First-principles data

1. orthorhombic KBa₃V₄O₁₂ [Pmmm]: PBE+U cell length a 5.631 Å, lattice constant b 5.638 Å, cell parameter along the c axis 7.839 Å